As measured, SnS2 (P-3m1) has an ionisation energy of 6.44 eV (single crystal, 300 K, slight surface contamination, possible band bending, XPS). PBE+D3 predicts that a two-dimensional (2D) nanosheet of 2H-tin(IV) sulfide (5 layers) has an ionization potential of 6.7 eV.
DFT (PBEsol) predicts that the (11-20) surface plane of wurtzite magnesium telluride (No. 186) (9.1 Å film) has an ionization potential of 6.0 eV.
In experiments on AlN (P63mc), the ionisation energy is 9.5 eV (air-exposed epitaxial film, unchanged after sputter and anneal, synchrotron ARUPS). DFT (PBEsol) predicts that the (110) surface plane of aluminum nitride (No. 216) (9.3 Å film) has an ionization potential of 5.7 eV.
r2SCAN+rVV10 gives a two-dimensional (2D) nanosheet of 3R-molybdenum diselenide (4 layers) (remark: doubtful) an ionization potential of 5.0 eV.
DFT (PBE) gives a two-dimensional (2D) nanosheet of Ga6Te3Se2S (remark: doubtful) an ionization potential of 5.6 eV.
DFT (PBE) gives the (100) surface plane of AgLiS (No. 63) (4.5 Å film) an ionization potential of 5.6 eV.
When HgSe (F-43m) is measured, the ionisation energy is 5.8 eV (photoelectric threshold). SCAN predicts that the (110) surface of zinc-blende HgSe (F-43m) (4.3 Å film) has an ionization potential of 5.5 eV.
DFT (r2SCAN) predicts that the (11-20) surface plane of ordered In0.5Al0.5Sb (No. 156) (6.7 Å film) has an ionization potential of 5.2 eV.
In experiments on GaN (P63mc), the ionisation energy is 7.5 eV (p-type; sum of electron affinity and band gap). HSE06@PBE predicts that the (10-10) surface plane of α-gallium(III) nitride (11.0 Å film) has an ionization potential of 6.5 eV.
DFT (PBE) predicts that a (001)-oriented slab of table salt (about 14 Å thick, with Li for the outermost Na) has an ionization potential of 7.2 eV.
HSEsol predicts that the (11-20) surface plane of GeSi2 (No. 156) (3.9 Å film, hydrogen-capped) has an ionization potential of 5.6 eV.
DFT (PBE) gives the (11-20) surface of MgIn2TiN4 (P-6m2) (3.5 Å film) an ionization potential of 4.1 eV.
r2SCAN+D3(BJ) gives a two-dimensional (2D) nanosheet of α-platinum(IV) oxide (No. 164) (3 layers) an ionization potential of 7.3 eV.
HSE06@PBE gives the (10-10) surface plane of 4H-silicon carbide (10.7 Å film, hydrogen-capped) an ionization potential of 5.6 eV.
HSE06@PBE gives the (11-20) surface plane of Y3C2Br (No. 164) (7.2 Å film) an ionization potential of 2.9 eV.
When ZnS (phase not stated) is measured, the ionisation energy is 7.5 eV. DFT (PBE) gives the (11-20) surface plane of 4H-zinc(II) sulfide (No. 186) (9.6 Å film) an ionization potential of 6.2 eV.